| Compound | Case | Functional | Remark | Removal energy at the easiest site found, with any ligands taken from the surface [eV] |
|---|---|---|---|---|
| initially bare wurtzite ZnO(10-10), after replacing 6.0 O per nm² by 2 Br each | removal of one surface atom as ZnBr2(g), 1.34 nm² cell | r²SCAN+rVV10 | not checked against measurements; an upper bound | 1.54 |
| rearranged form of bare C54-TiSi2(001), after adsorbing 0.6 Cl per nm² | removal of one surface atom as Ti(g), simulation cell with a 1.57 nm² cross-section parallel to the surface | r²SCAN+rVV10 | not checked against measurements; a rebuilt layer, which a real surface needn't reach; an upper bound | 6.88 |
| AlN(0001), with NH2 on three in four of the top Al atoms and NH3 on the rest, after replacing 9.0 NH2 per nm² by F | removal of one surface atom as AlF3(g), 1.00 nm² cell | rev-vdW-DF2//r²SCAN+rVV10 | not checked against measurements; an upper bound; the polar slab has an unscreened field | 7.27 |
| initially clean Al(110) after adsorption of 6.7 S atoms per nm² | removal of one surface atom as Al(g), simulation cell with a 0.90 nm² cross-section parallel to the surface | r²SCAN+rVV10 | not checked against measurements; a rebuilt layer, which a real surface needn't reach; an upper bound | 4.34 |
| initially clean Ru(0001) after adsorption of 15.9 Br atoms per nm² | removal of one surface atom as RuBr3(g), simulation cell with a 0.76 nm² cross-section parallel to the surface | rev-vdW-DF2//r²SCAN+rVV10 | not checked against measurements; a rebuilt layer, which a real surface needn't reach; an upper bound | 2.37 |
| NiAl(110) slab, initially bare, with O surface coverage of 13.0 atoms per square nanometre | removal of one surface atom as AlO(g), simulation cell with a 0.92 nm² cross-section parallel to the surface | rev-vdW-DF2//r²SCAN+rVV10 | not checked against measurements; a rebuilt layer, which a real surface needn't reach; an upper bound; r2SCAN+rVV10's magnetism here may be an artefact | 6.95 |
| initially bare Si0.5Ge0.5(100), with buckled dimers (p(2×2)), after adsorbing 0.8 HCl per nm² | removal of one surface atom as SiCl(g), 1.23 nm² cell | RPBE//r²SCAN+rVV10 | not checked against measurements; an upper bound; one random arrangement of the alloy | 4.53 |
| initially clean Ge(100)-p(2×2) with buckled dimers after adsorption of 0.8 O atoms per nm² | removal of one surface atom as GeO(g), simulation cell with a 1.28 nm² cross-section parallel to the surface | r²SCAN+rVV10 | not checked against measurements; a rebuilt layer, which a real surface needn't reach; an upper bound | 3.58 |